Computed values

DFT-r2SCAN predicts that AuIn2La5 (Pbam, No. 55) has a nearest neighbours (La–Au) of 3.10 Å and a nearest neighbours (La–In) of 3.34 Å.

r2SCAN+rVV10 gives Ca5SnBr12 (C2/m) a nearest neighbours (Ca–Br) of 2.89 Å and a nearest neighbours (Sn–Br) of 2.98 Å.

DFT-r2SCAN predicts that Ag4F6Mg (P4/mnc, No. 128) has a nearest neighbours (Mg–F) of 1.95 Å and a nearest neighbours (Ag–F) of 2.45 Å.

DFT-r2SCAN predicts that Rh2Sc3Si4 (C2/m, No. 12) has a nearest neighbours (Rh–Si) of 2.35 Å and a nearest neighbours (Sc–Si) of 2.73 Å.

DFT-r2SCAN gives ordered Sn0.5Ge0.5F3 (C2/c, No. 15) a nearest neighbours (Ge–F) of 1.77 Å and a nearest neighbours (Sn–F) of 2.23 Å.

r2SCAN+rVV10 gives Ca6Sb3O2 (I4/mmm) a nearest neighbours (Ca–O) of 2.27 Å and a nearest neighbours (Ca–Sb) of 3.18 Å.

r2SCAN+rVV10 predicts that Ag2NpSe3 (P31m, No. 157) has a nearest neighbours (Ag–Se) of 2.58 Å and a nearest neighbours (Np–Se) of 2.81 Å.

r2SCAN+U gives K3TiV2O8 (C2/m) a nearest neighbours (V–O) of 1.65 Å, a nearest neighbours (Ti–O) of 2.04 Å and a nearest neighbours (K–O) of 2.57 Å.

DFT-r2SCAN predicts that Ni15TaZn4 (P4/mmm, No. 123) has a nearest neighbours (Ni–Zn) of 2.48 Å, a nearest neighbours (Ni–Ni) of 2.49 Å and a nearest neighbours (Ta–Ni) of 2.52 Å.

DFT-r2SCAN predicts that Cs2O13Ti6 (C2/m, No. 12) has a nearest neighbours (Ti–O) of 1.75 Å and a nearest neighbours (Cs–O) of 2.86 Å.

DFT-r2SCAN gives NbPt8 (I4/mmm, No. 139) a nearest neighbours (Pt–Pt) of 2.73 Å and a nearest neighbours (Nb–Pt) of 2.76 Å.

DFT-r2SCAN predicts that Th4CmO10 (I4/mmm, No. 139) has a nearest neighbours (Cm–O) of 2.38 Å and a nearest neighbours (Th–O) of 2.41 Å.

r2SCAN+U gives Au2CoInO6 (C2/c, No. 15) a nearest neighbours (Co–O) of 1.90 Å, a nearest neighbours (Au–O) of 1.98 Å and a nearest neighbours (In–O) of 2.15 Å.

r2SCAN+U gives BaMg4Mn6O15 (Im-3m, No. 229) a nearest neighbours (Mn–O) of 1.94 Å, a nearest neighbours (Mg–O) of 2.08 Å and a nearest neighbours (Ba–O) of 3.11 Å.

r2SCAN+rVV10 predicts that C14H14O4 (P-1, No. 2) has a nearest neighbours (H–O) of 1.01 Å, a nearest neighbours (C–H) of 1.08 Å, a nearest neighbours (C–O) of 1.24 Å and a nearest neighbours (C–C) of 1.34 Å.

DFT-r2SCAN predicts that CaH6LaNa (P3, No. 143) has a nearest neighbours (Na–H) of 2.27 Å, a nearest neighbours (Ca–H) of 2.28 Å and a nearest neighbours (La–H) of 2.38 Å.

DFT-r2SCAN gives Ga5Ir4Ru (P4/mmm, No. 123) a nearest neighbours (Ru–Ga) of 2.57 Å and a nearest neighbours (Ir–Ga) of 2.59 Å.

DFT-r2SCAN gives Ga4V2Zr3 (Pnma, No. 62) a nearest neighbours (Ga–Ga) of 2.57 Å, a nearest neighbours (V–Ga) of 2.58 Å and a nearest neighbours (Zr–Ga) of 2.70 Å.

DFT-r2SCAN predicts that Mn4ZnZr5 (P4/mmm, No. 123) has a nearest neighbours (Zr–Mn) of 2.92 Å and a nearest neighbours (Zr–Zn) of 2.93 Å.

r2SCAN+rVV10 predicts that C12H16N2O4 (P21/c) has a nearest neighbours (H–O) of 0.98 Å, a nearest neighbours (H–N) of 1.02 Å, a nearest neighbours (C–H) of 1.08 Å, a nearest neighbours (C–O) of 1.25 Å and a nearest neighbours (C–C) of 1.39 Å.

r2SCAN+rVV10 gives Na2Se4Si (C2/m, No. 12) a nearest neighbours (Si–Se) of 2.20 Å and a nearest neighbours (Na–Se) of 2.91 Å.

DFT-r2SCAN gives Al2AuPdSr (P4/nmm, No. 129) a nearest neighbours (Pd–Al) of 2.51 Å, a nearest neighbours (Au–Al) of 2.61 Å and a nearest neighbours (Sr–Pd) of 3.35 Å.

DFT-r2SCAN gives Hf2Nb2O13Pb4 (P1, No. 1) a nearest neighbours (Nb–O) of 1.87 Å, a nearest neighbours (Hf–O) of 2.05 Å and a nearest neighbours (Pb–O) of 2.30 Å.

DFT-r2SCAN predicts that La2MgZn6 (P-3m1, No. 164) has a nearest neighbours (Zn–Zn) of 2.59 Å, a nearest neighbours (Mg–Zn) of 2.81 Å and a nearest neighbours (La–Zn) of 3.21 Å.